crystal	space group	system	functional	remark	top zone-centre optical mode [cm⁻¹]
Al3 As2 In1 P1 Sb1	Pm, #6	-	PET-MAD-S 1.6 (machine-learned potential)	without LO-TO splitting	372
Ga3AlPSb3	Cm	-1% biaxial strain in the (010) plane	PET-OMat-S (machine-learned potential)	without LO-TO splitting	384
Ir3 La1 Ti2	P4/mmm, #123	-	DFT (r2SCAN)	without LO-TO splitting	327
Mg1 Pt5	Cmmm, #65	-	DFT (r2SCAN)	without LO-TO splitting	289